Computed values

PBEsol run on Be-Re-Ga compound Be4ReGa (space group F-43m, cubic) finished: density of states within about 0.4 eV of the Fermi energy = 0.477 states/eV per atom